Calculated properties

With PET-OMat-S (machine-learned potential), we obtain for rock-salt magnesium oxide a highest zone-centre vibration of the computed cell of 550.6 cm⁻¹. With PBE, we obtain for TiSiO₄ (titanium orthosilicate) [F4̄3m] a highest zone-centre vibration of the computed cell of 1120 cm⁻¹. With PBE, we obtain for NiO [R-3m] (+3.6% shear strain between [11-20] and [1-100]) a highest zone-centre vibration of the computed cell of 429.6 cm⁻¹, a largest spin moment on one atom of 1.348 μB, an energy relative to the unstrained cell of 2.818 meV/atom and a shear stress of 2.741 GPa. Experiment gives unstrained NiO (rhombohedral, R-3m) an ordered moment of 2 μB (for Ni, neutron diffraction). Calculations on Fe (iron) [I4/mmm] (+2.4% strain along the [001] axis, no transverse cell relaxation) with EAM (force field) yield a highest zone-centre vibration of the computed cell of 242.4 cm⁻¹. With PBEsol, we obtain for CsF₆RbSn [P3̄m1] (P3̄m1 configuration, 100% heteroatomic pairs) a highest zone-centre vibration of the computed cell of 544.3 cm⁻¹ and an energy relative to the P3m1 order of -0.014 meV/atom. Calculations on Ru (ruthenium) [Fm3̄m] with MACE-MPA-0 (machine-learned potential) yield a highest zone-centre vibration of the computed cell of 146.3 cm⁻¹. With optB88-vdW, we obtain for SnS (tin monosulfide) [Imm2] (biaxially strained by +1.2% in the (010) plane) (remark: doubtful) a highest zone-centre vibration of the computed cell of 104.6 cm⁻¹, an energy relative to the unstrained cell of 2.797 meV/atom and a mean in-plane stress, positive in tension of 1.237 GPa. Calculations on SSeSn₃Te [C2] (C2 configuration, 71% heteroatomic pairs) with PET-OMat-S (machine-learned potential) yield a highest zone-centre vibration of the computed cell of 171.4 cm⁻¹ and an energy relative to the Imm2 order of -3.276 meV/atom. Calculations on rhombohedral iron(III) fluoride (biaxially strained by +3% in the (0001) plane) with PBE (remark: doubtful) yield a highest zone-centre vibration of the computed cell of 560.6 cm⁻¹, an energy relative to the unstrained cell of 2.824 meV/atom and a mean in-plane stress, positive in tension of 1.633 GPa. Calculations on Ga₃O₆Sc [R32] with PBE yield a highest zone-centre vibration of the computed cell of 666.0 cm⁻¹ and an energy relative to the R3 order of 6.180 meV/atom. With MACE-MPA-0 (machine-learned potential), we obtain for O₆RuSr₂Zr [P4/mcc] a highest zone-centre vibration of the computed cell of 791.7 cm⁻¹ and an energy relative to the I4/m order of 17.92 meV/atom. With PBE, we obtain for a freestanding sheet of CdO (cadmium oxide) (under an in-plane biaxial strain of -1.2%) a highest zone-centre vibration of the computed cell of 483.4 cm⁻¹, an energy relative to the unstrained cell of 3.367 meV/atom and a mean in-plane stress, positive in tension of -0.825 N/m.